Computed values

Calculations on VNb3S6 (space group P6_322, #182) with DFT (r2SCAN) yield a rms displacement along one axis at 0 K (Nb) of 0.032 Å, a rms displacement along one axis at 0 K (V) of 0.040 Å and a rms displacement along one axis at 0 K (S) of 0.044 Å. Calculations on ordered Ba1.5Sr1.5BiN (space group P6_3/mmc, #194) with r2SCAN+rVV10 yield a rms displacement along one axis at 0 K (Ba) of 0.041 Å, a rms displacement along one axis at 0 K (Sr) of 0.050 Å, a rms displacement along one axis at 0 K (Bi) of 0.038 Å and a rms displacement along one axis at 0 K (N) of 0.065 Å. Calculations on Cr3O4 (space group I41/amd) with r2SCAN+U yield a rms displacement along one axis at 0 K (Cr) of 0.040 Å and a rms displacement along one axis at 0 K (O) of 0.051 Å. With r2SCAN+rVV10, we obtain for diyttrium tritelluride (space group Fddd, #70) a rms displacement along one axis at 0 K (Y) of 0.042 Å and a rms displacement along one axis at 0 K (Te) of 0.040 Å. With DFT (r2SCAN), we obtain for calcium selenite (space group Pnma, #62) a rms displacement along one axis at 0 K (Ca) of 0.049 Å, a rms displacement along one axis at 0 K (Se) of 0.039 Å and a rms displacement along one axis at 0 K (O) of 0.062 Å. Calculations on AuY3O6 (space group P-1, #2) with DFT (r2SCAN) yield a rms displacement along one axis at 0 K (Y) of 0.036 Å, a rms displacement along one axis at 0 K (Au) of 0.027 Å and a rms displacement along one axis at 0 K (O) of 0.055 Å. With DFT (r2SCAN), we obtain for MgHfN2 (space group Pnma) a rms displacement along one axis at 0 K (Mg) of 0.049 Å, a rms displacement along one axis at 0 K (Hf) of 0.027 Å and a rms displacement along one axis at 0 K (N) of 0.051 Å. Calculations on CoLi2Cl4 (space group P2/m, #10) with r2SCAN+U yield a rms displacement along one axis at 0 K (Li) of 0.106 Å, a rms displacement along one axis at 0 K (Co) of 0.050 Å and a rms displacement along one axis at 0 K (Cl) of 0.058 Å.